| Crystal | Space group | Theory | Computed electronic band gap [eV] |
|---|---|---|---|
| tetragonal CdPbF4 | P4/mmm | GW (G0W0 from LDA) | 5.22 |
| tetragonal Hf2CaBaO6 | P4/mmm | r2SCAN meta-GGA | 4.22 |